With r2SCAN + transition-state theory, we obtain for O-site vacancy in a low-density amorphous InGaZnO4 model (4.75 g/cm³) (remark: a learned potential made the glass; not checked against measurements) a standard deviation over samples of the activation energy of the defect's diffusivity (charge +2, 100 to 400 °C) of 0.23 eV.

Calculations on V_Ga-mediated B_Ga diffusion in cubic gallium(III) arsenide (path: the lowest for long-range travel, charge -3) with r²SCAN yield a migration barrier of 2.92 eV.

With r²SCAN, we obtain for the stacking fault on (110) in WSi2 [I4/mmm] (with a shift of 1/4[1-11], under 3% compressive strain along the plane's normal, counting the work against that constant stress) (remark: this method missed its lab check) a fault energy of 399 mJ/m².

Calculations on an O atom (bonded to 3 Ga; 3.72 Å from the defect) at interstitial H (charge -1; as H on metal; nearest metals Ga at 1.6 Å, In at 2.2 Å, Ga at 3.0 Å, Zn at 3.0 Å and Ga at 3.3 Å) in amorphous indium gallium zinc oxide with an atomic ratio of In:Ga:Zn = 2:3:1 with LAK on r2SCAN geometries (remark: such values missed their lab check; a learned potential made the glass; usually not the lowest form at this charge; includes a lasting rearrangement of the glass) yield a quadrupole coupling C_Q of ¹⁷O of 5.04 MHz.